Calculated properties

1. SiH2Cl2* dissociating to SiHCl2* + H* on Co/Si-terminated CoSi(100) at 1.3 iPr-amd/nm², 1.56 nm² cell, iPr-amd: N,N'-diisopropylacetamidinate: rev-vdW-DF2 d(Si–H) at the transition state for the bond being cleaved 2.64 Å, ν_imag of the transition state (magnitude, slab frozen) 443 1/cm, net adsorbate charge at the transition state from Bader analysis -0.50 e, zero-point energy correction to the forward activation energy -0.07 eV
2. reaction SiHCl3* → SiCl3* + H* on Si-terminated tetragonal WSi2(112) precovered with 4.0 N(CH3)2 per nm², cell cross-section 1.24 nm^2: rev-vdW-DF2 (remark: the barrier may be too low, as DFT didn't follow the whole path) d(Si–H) at the transition state for the bond being cleaved 2.10 Å, ν_imag of the transition state (magnitude, slab frozen) 410 1/cm, net adsorbate charge at the transition state from Bader analysis -0.63 e, zero-point energy correction to the forward activation energy -0.14 eV